Computed values

| Formula | Symmetry | System | Method | Result |
|---|---|---|---|---|
| triclinic Cu₂InAlSeS₃ | P1 | - | PET-OMAD-S+D3(BJ) (machine-learned potential) | volume 19.5 Å³/atom |
| trigonal ZrSn₂O₆ | P3̄1m | - | OFR2 | volume 12.2 Å³/atom |
| tetragonal GaAl₂As₃ | I4̄m2 | at 3 gigapascals | DFT-LDA | computed smallest direct gap 1.368 eV |
| LuAlO3 | R3c | - | GGA-PBEsol | formation energy -3.33 eV/atom |
| trigonal In₈N₅P₃ | P3m1 | - | GGA-PBEsol | elastic constant C44 32.34 GPa; Poisson's ratio (Hill average) 0.327; Vickers hardness (empirical estimate) 5.641 GPa; longitudinal speed of sound in a polycrystal 4.929 km/s; transverse speed of sound in a polycrystal 2.497 km/s; elastic Debye temperature 313.8 K |
| monoclinic Tl₄InBr₃I₂ | C2/m | - | GGA-PBEsol | formation energy -0.78 eV/atom |
| tetragonal Sr₄CdS₅ | I4/mmm | - | HSE06 hybrid DFT | elastic Debye temperature 322.4 K |
| hexagonal Zn₂SbTe | P6̄m2 | - | WC | formation energy 0.02 eV/atom |